Compound  Symmetry  System  Functional  Remark  Result
2H-MoSe2  P63/mmc  Zr on Mo's site  r2SCAN+rVV10 with HSE06 band edges  a lower state may be missing  most positive stable charge state 0.00 e
wurtzite AlN  -  Arᵢ center  r2SCAN with HSE06 band edges  the carriers may be the host's own; a lower state may be missing  most positive stable charge state 2 e; lower limit of the stable charge states 0.00 e
zinc-blende InSb  F4̄3m, no. 216  Zn_{In} center  r2SCAN+rVV10 with HSE06 band edges  this method missed its lab check  most positive stable charge state 0.00 e; lower limit of the stable charge states -1 e
h-BN  -  Agᵢ center  DD-RSH-CAM  a lower state may be missing; a further charge may be stable; this method missed its lab check  most positive stable charge state 1 e; lower limit of the stable charge states -1 e
GaInO₄Zn  R3m, no. 160  Ca_{In} center  DD-RSH-CAM  a lower state may be missing; the carriers may be the host's own; a charge may not be stable; a further charge may be stable; this method missed its lab check  most positive stable charge state 1 e
α-Al₂O₃  R3̄c, no. 167  Cr_{Al} center  HSE06  a charge may not be stable; the carriers may be the host's own; this method missed its lab check  most positive stable charge state 2 e
wurtzite CdSe  P6₃mc, no. 186  Y_{Cd} center  DD-RSH-CAM  a further charge may be stable; this method missed its lab check  most positive stable charge state 1 e; lower limit of the stable charge states 0.00 e
Al₇N₈Sc  Cm, no. 8  La_{Al} center, alloy with ordered site occupancy, 2a crystallographic site with 4 adjacent nitrogen atoms, 1.91 Å away on average  DD-RSH-CAM  the carriers may be the host's own; a charge may not be stable  most positive stable charge state 2 e